Simulation summary

When the reaction O-H* + Mo(NtBu)2(NMe2)2 → O-Mo(NtBu)2(NMe2)* + HNMe2 (Mo(NtBu)2(NMe2)2 = bis(tert-butylimido)bis(dimethylamido)molybdenum) on amorphous HfO2 with 6.7 OH/nm² (supercell area 2.39 nm², p_gas = 10 Pa) is calculated with transition-state theory on ωB97M-V//r²SCAN+rVV10 (remark: r2SCAN+rVV10 missed its lab check on sticking probabilities; one patch of a glass that a learned potential made), the activation energy for reaction out of the adsorbed state from the Arrhenius equation at 250 °C is 0.30 eV, the common logarithm of the forward reaction rate coefficient (per second, from the adsorbed state) at 250 °C is 10.4, the log10 of the rate constant of the reverse reaction in s⁻¹ at 250 °C is 5.2 and the log10 of the reactive sticking coefficient at 250 °C is 0.0.